compound	space group	functional	electron band mass [mₑ]
sodium copper cobalt fluoride Na2CuCoF6	P2_1/c, no. 14	r2SCAN+U	7.40